ruthenium monosilicide (RuSi) (Pm3̄m), vacancy-mediated migration of gallium, on the Si sublattice, in a pair with one Si vacancy | optB86b-vdW on r2SCAN geometries (remark: not checked against measurements; may not be converged with the cell's size) | solute-vacancy binding energy (positive if they attract): -0.11 eV
H-terminated Ge(100)-(2×1) (one H per dimer atom), etch step (*Ge)2(*GeH)GeBr + HF(g) → (*Ge)2GeBrF + *GeH2 (HF breaking the Ge-Ge dimer bond), lateral cell size: 1.28 nm² | RPBE//r2SCAN+rVV10 (remark: not checked against measurements) | adsorption energy before reaction (negative if bound): -0.09 eV | reaction energy (from the separated reactants to the product): 0.16 eV